Q: What does DFT (LDA) give for monoclinic Sc2Zn2Si [C2/m, no. 12]?
A: The volume is 16.0 Å³/atom.

Task: estimate the mBEEF result for a Ge dopant on a Zn site (GeZn) in chalcopyrite zinc silicon arsenide (Ge doping level: 6.25%).
Answer: net spin moment of the cell 0.000 μB and largest spin moment on one atom 0.000 μB

Task: estimate the r²SCAN+rVV10 result for a neutral Mo vacancy in MoPt2 [Cmcm] (36-atom cell, Pt-rich).
Answer: formation energy 1.99 eV

Q: What does DFT (PBEsol) give for TiNiSi-type LaPdSn?
A: The density of states within about 0.4 eV of the Fermi level is 0.702 states/eV per atom.

Task: estimate the MACE-MPA-0 (machine-learned potential) result for tetragonal Sc4ZrCu5 [P4/mmm, no. 123].
Answer: shear modulus (Hill average) 41.09 GPa, Young's modulus (Hill average) 106.1 GPa, elastic constant C11 127.7 GPa, elastic constant C12 59.66 GPa, elastic constant C13 63.24 GPa and elastic constant C33 132.8 GPa

Task: estimate the r²SCAN+SOC result for hexagonal Zr2Ta3Ir [P6_3/mmc, no. 194].
Answer: density of states within about 0.4 eV of the Fermi level 0.677 states/eV per atom

Task: estimate the r²SCAN+D3(BJ)-ATM result for CuTa2O6 [P-1] (remark: not the ground state).
Answer: formation energy -2.52 eV/atom

Task: estimate the LAK result for the neutral N interstitial (N_{i}) in tetragonal Pd5CdP [P4/mmm, no. 123] (vs. pure elements, 28 atoms/cell) (remark: doubtful: it includes the strain energy of another functional's geometry).
Answer: formation energy 3.00 eV

Task: estimate the DFT (r2SCAN) result for monoclinic Ta5MoMn2Ga4C4 [Cm, no. 8] (far configuration).
Answer: density of states within about 0.4 eV of the Fermi level 0.352 states/eV per atom, spin polarisation near the Fermi level -20.57 %, net spin moment of the cell 10.62 μB and largest spin moment on one atom 2.985 μB

Q: What does hybrid DFT (HSE06) give for a nanosheet of monoclinic TlCdFBr2 [P2_1/m, no. 11] (layer number N = 1)?
A: The electron affinity is 2.88 eV.

Q: What does DFT (r2SCAN) give for a Cl dopant on a S site (ClS) in a sheet of SrS2O6 (strontium dithionate) (Cl doping level: 12.5%)?
A: The ionization potential is 6.33 eV.

Task: estimate the hybrid DFT (HSE06) result for the (010) surface of Cd2STe [Pmc21] (22.5 Å film).
Answer: ionization potential 5.70 eV

Q: What does rVV10 give for Nb substituting for Ti in TiMnTe4 [P-3m1] (1 in 4)?
A: The density of states within about 0.4 eV of the Fermi level is 0.686 states/eV per atom, the spin polarisation near the Fermi level is -10.38 % and the largest spin moment on one atom is 2.950 μB.

Q: What does r²SCAN+rVV10 give for Cs substituting for Ba (site 2 of 2) in Ba3W2O9 [R-3m] (1 in 6)?
A: The net spin moment of the cell is 1 μB and the largest spin moment on one atom is 0.171 μB.

Task: estimate the DFT (PBEsol) result for a Pb dopant on a Bi site (PbBi) in tetragonal Ti2Bi [I4/mmm, no. 139] (sublattice concentration 1/10).
Answer: density of states within about 0.4 eV of the Fermi level 1.264 states/eV per atom

Q: What does hybrid DFT (HSE06) give for the hexagonal KZnP(11-20) surface [P6_3/mmc, no. 194] (d_slab = 4.0 Å)?
A: The surface energy is 0.46 J/m2.